DFT results

## La6PtAu5 [Immm]
r²SCAN results
reflectivity for light of wavelength 450 nm: 37 %
reflectivity for light of wavelength 550 nm: 67 %
reflectivity for light of wavelength 633 nm: 60 %
reflectivity for light of wavelength 650 nm: 58 %

## CoRh2Al3 [P4/mmm]
r²SCAN results
remark: metallic, and in good metals electrons carry most of the heat
bulk/shear modulus ratio: 1.68
longitudinal wave speed cL: 6.95 km/s
S-wave velocity VS: 4.00 km/s
Debye sound velocity vD: 4.45 km/s
T_Debye: 569 K
minimal lattice thermal conductivity (k_min): 1.5 W/mK

## Ca8Pd2Bi [C2/m]
r²SCAN results
mean Ca Bader volume: 19.7 Å3
mean Pd Bader volume: 62.0 Å3
mean Bi Bader volume: 67.8 Å3

## Sr2NiAgN [P4/mmm]
r²SCAN results
CIELAB lightness L*: 73
CIELAB red-green coordinate a*: 0.00
CIE b*: 0.00
C*ab: 0.00